{"formula": "O at the Σ3 (111)[1-10] symmetric tilt grain boundary in fcc Ir", "case": "substituting for Ir 0.4 Å from the boundary plane, one solute atom per 0.77 nm²", "xc": "r2SCAN meta-GGA", "remark": "this method missed its lab check; the solute relaxes over 1 Å off that site", "energy of the segregated solute minus that of the solute on a substitutional site in bulk Ir [eV]": 0.02}